DFT results

Q: What does PBEsol give for NaIF2 in P63/mmc?
A: The lowest optical phonon frequency at Γ (imaginary shown as negative) is -65.13 1/cm.

Q: What does LDA give for Mg4GeSn in R-3m?
A: The lowest optical phonon frequency at Γ (imaginary shown as negative) is 67.15 1/cm.

Q: What does vdW-DF2 give for cubic InN (under biaxial strain of +0.8% in the (001) plane)?
A: The lowest optical phonon frequency at Γ (imaginary shown as negative) is 399.6 1/cm.

Task: estimate the SevenNet-0 (machine-learned potential) result for Ca2InIO6 in R3.
Answer: lowest optical phonon frequency at Γ (imaginary shown as negative) 49.96 1/cm

Q: What does PBEsol+SOC give for Ga2Se2Te in I41md, No. 109 (under biaxial strain of -4.5% in the (110) plane)?
A: The lowest optical phonon frequency at Γ (imaginary shown as negative) is 38.85 1/cm.

Q: What does LDA give for Ca3GaO in Pm-3m, No. 221 (remark: doubtful)?
A: The lowest optical phonon frequency at Γ (imaginary shown as negative) is 110.8 1/cm.

Q: What does PBEsol give for PbCdSn2Se4 in C2/m?
A: The lowest optical phonon frequency at Γ (imaginary shown as negative) is 51.19 1/cm.

Task: estimate the PBEsol result for SrPdPt2O6 in Cmmm, No. 65 (under biaxial strain of +4.5% in the (100) plane).
Answer: lowest optical phonon frequency at Γ (imaginary shown as negative) 103.7 1/cm